Compound  System  Theory  Remark  Result
amorphous HfO2 with 6.7 OH per nm²  reaction HfCl4 → HfCl3* + Cl* at a full inhibitor layer of HCOOH (bound by HCOOH + OH* → CHO2* + H2O; 6.7 per nm²), less one molecule per cell,, 1.19 nm² cell, gas at 10 Pa  transition-state theory on optB88-vdW//r²SCAN+rVV10  not checked against measurements; from a constrained structure, not a true saddle; one patch of a glass that a learned potential made; with estimated vibrations  Arrhenius Ea of the reaction from the adsorbed state at 250 °C 1.13 eV; log10(k/s⁻¹) from the adsorbed state at 250 °C 1.9; log10 of the forward turnover frequency in s⁻¹ at 250 °C, neglecting the reverse reaction -0.1
layered hexagonal Al0.67Sc0.33N doped with 8.33 cat% Y, held flat  clamped to the wurtzite phase's (0001) plane at +2% biaxial strain, one quasi-random Al28Sc16Y4N48 cell  r²SCAN+rVV10  not checked against measurements  ΔE vs. wurtzite film 117.7 meV per formula unit
three-step thermal Mo ALD on Mo(110) (cyclopentadienylmolybdenum tricarbonyl hydride, then O2, then CH3OH)  doses: 10 Pa for 2 s then 100 Pa for 10 s then 100 Pa for 10 s, with 5 s purges  a mean-field microkinetic model on optB88-vdW//rev-vdW-DF2 (worse than guessing on published processes)  this model missed its lab check; the model has no sink for the precursor's carbon, so any that stays limits growth; saturation is unsure, as dense layers rebuild the surface; self-limited growth, with solid MoO2 favoured  net GPC (Mo, 200 °C) 1.3 atoms/nm²; net GPC (Mo, 300 °C) 0.85 atoms/nm²
reduced-density amorphous InGaZnO4 (ρ = 4.75 g cm⁻³)  Zn atom (neighbours O at 1.89, 1.91 and 2.20 Å; H at 1.65 Å; nearest metal Ga at 2.96 Å; 1.65 Å from the defect) at an O vacancy holding one H (charge +1; as H on metal; the missing O was bonded to 1 In, 1 Ga and 2 Zn; nearest metals Zn at 1.7 Å, Zn at 1.9 Å, Ga at 2.2 Å, In at 2.5 Å and Zn at 3.1 Å)  HSE06 ΔSCF on r²SCAN geometries  not checked against measurements; a learned potential made the glass; without the cell's charged background, about 0.2 eV higher per unit of positive charge  Zn 2p chemical shift in binding energy, referenced to the average of all Zn sites in the defect-free film 0.41 eV
clean ruthenium (0001) surface  reaction HfCp2Cl2 → C10H9Cl2Hf* + H* (by C-H scission; HfCp2Cl2 = dichlorobis(cyclopentadienyl)hafnium) at a full inhibitor layer of acetylacetone (enol) (bound by Hacac → C5H7O2* + ½ H2; 2.5 per nm²), 1.57 nm² cell, gas at 10 Pa  transition-state theory on optB88-vdW//r²SCAN+rVV10  not checked against measurements; an unconfirmed saddle; assumes that the H is carried off; the inhibitors move aside, over an unknown barrier; with estimated vibrations  log10(r_net / s⁻¹) per site at 150 °C, competing reactions neglected -9.8; log10(r_net / s⁻¹) per site at 250 °C, competing reactions neglected -8.3; log10(r_net / s⁻¹) per site at 350 °C, competing reactions neglected -7.2
gas-phase dissociative ionization e⁻ + ZrCl3(NMe2) → ZrCl2(NMe2)⁺ + Cl + 2 e⁻  -  B2GP-PLYP-D3(BJ)//ωB97X-D3(BJ)  not checked against measurements  thermochemical onset at 0 K 11.80 eV
non-crystalline SiO2 with 4.1 surface OH groups per square nanometer  tricarbonyl(trimethylenemethane)ruthenium adsorbed on a full inhibitor layer of 1,2,4-triazole (bound by triazole + OH* → C2H2N3* + H2O; 3.4 per nm²), less one molecule per cell,, 1.45 nm² cell, gas at 10 Pa  transition-state theory on ωB97M-V//r²SCAN+rVV10  not checked against measurements; one patch of a glass that a learned potential made; the slab has a lower form; with estimated vibrations  log₁₀ of the equilibrium fractional surface coverage of the undissociated molecule at 250 °C, reactions excluded -7.8
an adlayer of atomic H on Al-terminated Al3Ti(110)  1.4 nm² cell  rev-vdW-DF2  -  work function Φ at 15.0 nm⁻² 4.16 eV; q_Bader per adsorbate (average, 15.0 nm⁻²) -0.78 e; work function Φ at 17.1 nm⁻² 4.11 eV; q_Bader per adsorbate (average, 17.1 nm⁻²) -0.78 e; work function Φ at 21.4 nm⁻² 4.34 eV; q_Bader per adsorbate (average, 21.4 nm⁻²) -0.78 e
corundum (aluminum(III) oxide)  Gd_Al defect  hybrid DFT (HSE06)  a charge may not be stable; the carriers may be the host's own; the host's gap may be too narrow; 4f levels left out  (2+/+) level relative to the valence band maximum 0.37 eV; (2+/+) level's depth below the conduction band minimum 7.74 eV
adsorbate-free NiO(100)  etch step HBr(g) → Br (on 1 Ni) + H (on 1 O) (HBr splitting its H-Br bond, starting over Ni and O), 1.38 nm² cell  r²SCAN+rVV10  not checked against measurements; no Hubbard U; no saddle was found  activation energy from the initial state 0.00 eV
diffusion of the Mo self-interstitial along the coincidence interface of tetragonal MoSi2(110) with bcc Ta(110)  matched at 3:7 surface cells, rotated by 24.7°, Ta strained by 1.4% and -3.1%  DFT (PBEsol)  the same calculation in r2SCAN missed its lab check; an idealized interface; metastable, as the host can rebuild around the defect; the defect's lowest form includes an antisite, and might come apart  E_seg relative to the same defect in bulk MoSi2 (negative = bound) -3.73 eV
reaction Cu(dmap)2* → Cu(CH3N(CH3)CH2CH(CH2)O)(dmap)* + H* on Al-terminated θ-CuAl2(001) precovered with 1.1 dmap per nm²  1.83 nm² cell, dmap: 1-dimethylamino-2-propoxide  harmonic transition-state theory on r²SCAN+rVV10//rev-vdW-DF2  the same calculation in rev-vdW-DF2 missed its lab check on clean surfaces' barriers; the surface itself rearranges; may be too fast, as any rise to the separated fragments isn't counted  log10 k_fwd (s⁻¹) at 200 °C -5.0; log10 k_fwd (s⁻¹) at 300 °C -1.9; log10 k_fwd (s⁻¹) at 400 °C 0.3; log10 of the unblocked reaction probability per gas-surface encounter at 300 °C (no blocking by the layer) 0.0
a single Cu adatom at a close-packed step, with Ge in every second site of its edge, of Cu(100)  -  DFT (PBEsol)  the same calculation in r2SCAN+rVV10 missed its lab check on metal adatoms; the added element's arrangement is assumed  adatom adsorption energy at the lower step edge, referenced to the isolated atom (negative if bound) -3.691 eV
B-ditantalum pentoxide  Cr_i defect  hybrid DFT (HSE06)  -  Cr–O nearest-neighbour bond length for charge +6 1.62 Å; Cr–O nearest-neighbour bond length for charge +5 1.65 Å; Cr–O nearest-neighbour bond length for charge +4 1.76 Å; Cr–O nearest-neighbour bond length for charge +3 1.93 Å; Cr–O nearest-neighbour bond length for charge +2 1.95 Å; Cr–O nearest-neighbour bond length for charge 0 1.96 Å
bare GaAs (110) substrate  surface Ga atom (bonded to 3 As, and to O of the adsorbate; 0.5 Å below the adsorbate-free surface's top heavy atom; one of 2 alike) beside reacted O3 (split into O2 (on As and Ga) and O (on Ga)), coverage 0.74 per nm²  PBEsol ΔSCF on r²SCAN+rVV10 geometries  its lab check passed, but had no case like this; other products may be lower  Ga 2p3/2 relative binding energy (substrate line set to zero) 0.16 eV
the reaction CH3CHCHC* → CH2CHCHC* + H* on Al/Ir-terminated IrAl(110)  -  RPBE//rev-vdW-DF2  not checked against measurements  reaction energy E_rxn, non-interacting separate adsorbates -0.25 eV